Simulation summary

Crystal; Symmetry; Theory; Result; experimental value
body-centered tetragonal In; -; DFT-PBE; "theoretical density 6.938 g/cm3; mean nearest-neighbour distance 3.360 Å"; density = 7.31 g/cm³ (distorted ccp)
Cs4HfZrIBr11; Cm; DFT-PBEsol; "theoretical density 4.666 g/cm3; mean nearest-neighbour distance 2.885 Å; a-axis length 13.33 Å; unit-cell edge length b 7.697 Å; lattice parameter c 13.30 Å; conventional unit-cell parameter β 109.5 deg"; -